Calculated properties

Formula; System; Method; Remark; Reaction energy (from the separated reactants to the adsorbed products) [eV]; Reaction energy (from the separated reactants to the separated products) [eV]
a-HfO2 with a surface OH coverage of 6.7 per nm²; "reaction O-H* + Hf(MeCp)2Me2 → O-Hf(MeCp)2Me* + CH4 (Hf(MeCp)2Me2 = dimethylbis(methylcyclopentadienyl)hafnium) at a full inhibitor layer of (dimethylamino)trimethylsilane (bound by SiMe3(NMe2) + H* → SiC3H9* + C2H7N; 2.5 per nm²), slab cell with a surface area of 1.19 nm²"; rev-vdW-DF2//r2SCAN+rVV10; "not checked against measurements; a surface atom is drawn up, over an unknown barrier; one patch of a glass that a learned potential made"; -0.97; -0.73